Computed values

Crystal; System; Functional; Remark; Result
amorphous-phase InGaZnO4; "Zn atom (bonded to 5 O; 2.86 Å from the defect) at interstitial H (charge -1; as a hydroxyl; nearest metals Ga at 2.4 Å, Ga at 2.6 Å, Zn at 2.9 Å, In at 2.9 Å and Zn at 3.0 Å)"; r2SCAN; "not checked against measurements; a learned potential made the glass; it may ionize in a larger cell; metals trap two of the electrons, and in HSE06 such forms are almost never as stable as charge +1; includes a lasting rearrangement of the glass; without the cell's charged background, about 0.2 eV higher per unit of positive charge; with the core hole its sign may differ"; "initial-state zinc 1s core-electron binding energy minus its mean value in the film without defects -0.07 eV; defect-induced initial-state shift in the Zn 1s binding energy of the same atom 0.09 eV"
bare Ru(0001); "Si atom (in Cl2Si; bonded to 2 Cl, and to 3 Ru of the surface) of reacted Si2Cl6 (split into ClSi (on Ru), 3 × Cl (on Ru) and Cl2Si (on Ru)), coverage 0.99 per nm²"; r²SCAN on r²SCAN+rVV10 geometries; other products may be lower; "ground-state partial charge on Si from Bader analysis 1.72 e; Bader charge on core-ionised Si, counting the hole's positive charge 0.81 e; ΔN_Bader of the adsorbate (core-hole state minus ground state, overestimates charge transfer) 1.49"
amorphous SiO2 with 4.1 OH per 100 Å² of surface; "NH3 adsorbed on a full inhibitor layer of (dimethylamino)trimethylsilane (bound by SiMe3(NMe2) + H* → SiC3H9* + C2H7N; 2.8 per nm²), cell footprint 1.45 nm²"; transition-state theory on r²SCAN+rVV10; "this method missed its lab check on layers' densities and losses; one patch of a glass that a learned potential made; the slab has a lower form"; "Arrhenius E_des for intact molecular desorption at 250 °C 0.25 eV; log10 of the frequency factor for molecular desorption in s⁻¹ at 250 °C 14.9; log10(k_des/s⁻¹) for molecular desorption at 150 °C 11.9; log10(k_des/s⁻¹) for molecular desorption at 250 °C 12.5; log10(k_des/s⁻¹) for molecular desorption at 350 °C 12.9; log10(k_des/s⁻¹) for molecular desorption at 450 °C 13.1"
Ti ad-cluster of 4 atoms on Mo(110); non-reacted adsorption configuration; PBEsol; the same calculation in r2SCAN+rVV10 missed its lab check; energy of the heaped or upright form less the flat-lying form 3.18 eV